Computed values

When AgAu2 [Immm] (-3% biaxial strain in the (001) plane) is calculated with PBEsol, the average DOS within approximately ±0.2 eV of the Fermi level is 0.279 states/eV per atom, the mean magnitude of the group velocity on the Fermi surface is 11.76 10⁵ m/s, the strain energy is 18.49 meV per atom and the mean in-plane stress (negative in compression) is -5.441 GPa.
When trigonal TiBiI [P3m1] (1 GPa) is calculated with LDA, the average DOS within approximately ±0.2 eV of the Fermi level is 1.191 states/eV per atom and the mean magnitude of the group velocity on the Fermi surface is 1.724 10⁵ m/s.
When monoclinic Hf5Nb3 [Pm] (5 GPa) is calculated with LDA, the average DOS within approximately ±0.2 eV of the Fermi level is 1.113 states/eV per atom.
We ran PBEsol on Cu3Al [P4/mmm] (-4.5% uniaxial strain along [001]) and found that its average DOS within approximately ±0.2 eV of the Fermi level is 0.284 states/eV per atom, its mean magnitude of the group velocity on the Fermi surface is 10.00 10⁵ m/s and its uniaxial stress (tension positive) is 0.357 GPa.
We ran PBE on tetragonal TaRu [P4/mmm] (ε_biax = -1% in the (001) plane) and found that its average DOS within approximately ±0.2 eV of the Fermi level is 1.005 states/eV per atom, its mean magnitude of the group velocity on the Fermi surface is 5.008 10⁵ m/s, its strain energy is 3.073 meV per atom and its mean in-plane stress (negative in compression) is -2.995 GPa.
We ran PBEsol on BaSb2 [P21/m] (-1.2% uniaxial strain along [001]) (remark: doubtful) and found that its average DOS within approximately ±0.2 eV of the Fermi level is 0.128 states/eV per atom.
We ran PBE on tetragonal tantalum disilicide [I4/mmm] and found that its average DOS within approximately ±0.2 eV of the Fermi level is 0.276 states/eV per atom and its mean magnitude of the group velocity on the Fermi surface is 7.753 10⁵ m/s.
We ran PBEsol on rhombohedral Pd3Cu3Sn2 [R-3m] (16 GPa) and found that its average DOS within approximately ±0.2 eV of the Fermi level is 0.279 states/eV per atom.
We ran PBE+D3(BJ) on tetragonal MgIn3 [P4/mmm] (optimized from a Cmmm geometry) and found that its average DOS within approximately ±0.2 eV of the Fermi level is 0.441 states/eV per atom and its E − E(P4/mmm) is 0.00 meV per atom.
We ran PBE on hexagonal Ir2Cu3Al3 [P-6m2] and found that its average DOS within approximately ±0.2 eV of the Fermi level is 0.416 states/eV per atom.
We ran r²SCAN+rVV10 on 1T-tantalum(IV) selenide [P-3m1] (2 GPa) and found that its average DOS within approximately ±0.2 eV of the Fermi level is 0.436 states/eV per atom and its mean magnitude of the group velocity on the Fermi surface is 6.208 10⁵ m/s.
When monoclinic Mn2Fe2Co [Cm] is calculated with optB88-vdW, the average DOS within approximately ±0.2 eV of the Fermi level is 1.525 states/eV per atom, the spin polarization near the Fermi level is -10.10 % and the largest local magnetic moment (spin contribution) is 0.927 μB.
We ran PBEsol on rhombohedral Ta3Zr2N5 [R-3m] and found that its average DOS within approximately ±0.2 eV of the Fermi level is 0.394 states/eV per atom.
We ran PBE on tetragonal GeGa2Te4 [I-4m2] and found that its average DOS within approximately ±0.2 eV of the Fermi level is 0.541 states/eV per atom.
When alpha-Sr2VO4 (under biaxial strain of +1.5% in the (110) plane, other dimensions fixed) is calculated with r2SCAN, the average DOS within approximately ±0.2 eV of the Fermi level is 0.291 states/eV per atom, the spin polarization near the Fermi level is 98.60 %, the largest local magnetic moment (spin contribution) is 1.007 μB, the strain energy is 5.589 meV per atom and the mean in-plane stress (negative in compression) is 4.660 GPa.
We ran LDA on trigonal NbPt2S2Te4 [P3m1] (under biaxial strain of +2% in the (0001) plane, other dimensions fixed) and found that its average DOS within approximately ±0.2 eV of the Fermi level is 0.610 states/eV per atom.
We ran PBE+D3(BJ) on MgGePAs [R3m] and found that its average DOS within approximately ±0.2 eV of the Fermi level is 0.341 states/eV per atom.
We ran PBEsol on trigonal ZrTa2C3 [P-3m1] (uniaxial strain ∥ [0001]: +1.6%) and found that its average DOS within approximately ±0.2 eV of the Fermi level is 0.292 states/eV per atom, its strain energy is 4.057 meV per atom and its uniaxial stress (tension positive) is 7.109 GPa.
When cubic NbMoCo4 [F-43m] is calculated with PW91, the average DOS within approximately ±0.2 eV of the Fermi level is 1.797 states/eV per atom.
We ran r2SCAN on tetragonal W2PtAl5 [P4/mmm] and found that its average DOS within approximately ±0.2 eV of the Fermi level is 0.513 states/eV per atom.
When monoclinic BiVTe4 [P2/m] (ε_biax = -1.2% in the (001) plane) is calculated with PBE, the average DOS within approximately ±0.2 eV of the Fermi level is 0.553 states/eV per atom, the spin polarization near the Fermi level is 36.89 % and the largest local magnetic moment (spin contribution) is 1.122 μB.
We ran PBE on hexagonal Pd2Ge [P-62m] (ε_biax = +4.5% in the (10-10) plane) and found that its average DOS within approximately ±0.2 eV of the Fermi level is 0.245 states/eV per atom.
We ran PBE on AuInO2 [P4mm] and found that its average DOS within approximately ±0.2 eV of the Fermi level is 0.474 states/eV per atom and its mean magnitude of the group velocity on the Fermi surface is 5.135 10⁵ m/s.
When SrPt2As2 [P4/nmm] is calculated with optB88-vdW, the average DOS within approximately ±0.2 eV of the Fermi level is 0.607 states/eV per atom.
When rock-salt niobium(IV) carbide [Fm-3m] is calculated with PBE, the average DOS within approximately ±0.2 eV of the Fermi level is 0.372 states/eV per atom, the mean magnitude of the group velocity on the Fermi surface is 8.016 10⁵ m/s, the orientationally averaged unscreened plasma frequency is 7.452 eV and the ρ × λ (directional average) is 7.166 10⁻¹⁶ Ω m².
We ran rSCAN on Ga2Al2N3As [Pm] and found that its average DOS within approximately ±0.2 eV of the Fermi level is 0.051 states/eV per atom.
We ran PBE on hexagonal TaWSe4 [P-6m2] and found that its average DOS within approximately ±0.2 eV of the Fermi level is 0.432 states/eV per atom.
We ran PBEsol on orthorhombic CoFe [Imma] (ε_biax = +0.8% in the (001) plane) and found that its average DOS within approximately ±0.2 eV of the Fermi level is 0.716 states/eV per atom, its mean magnitude of the group velocity on the Fermi surface is 3.707 10⁵ m/s, its spin polarization near the Fermi level is -59.16 %, its largest local magnetic moment (spin contribution) is 2.606 μB, its strain energy is 1.825 meV per atom and its mean in-plane stress (negative in compression) is 3.417 GPa. Measurements on unstrained CoFe (ordered CsCl type, Pm-3m) find an ordered moment of 3.05 μB (for Fe, approximate).
When B2 LuHg is calculated with PBE+D3, the average DOS within approximately ±0.2 eV of the Fermi level is 0.699 states/eV per atom and the mean magnitude of the group velocity on the Fermi surface is 5.151 10⁵ m/s.
We ran SCAN on monoclinic Hf4Si3Ge [P2/m] and found that its average DOS within approximately ±0.2 eV of the Fermi level is 0.412 states/eV per atom.
When Sn2Ge5Si [R3m] is calculated with SCAN, the average DOS within approximately ±0.2 eV of the Fermi level is 0.132 states/eV per atom.
We ran revPBE on rock-salt tantalum(IV) carbide [Fm-3m] (uniaxial strain ∥ [001]: +1.5%) and found that its average DOS within approximately ±0.2 eV of the Fermi level is 0.329 states/eV per atom, its mean magnitude of the group velocity on the Fermi surface is 9.237 10⁵ m/s, its strain energy is 5.521 meV per atom and its uniaxial stress (tension positive) is 9.650 GPa.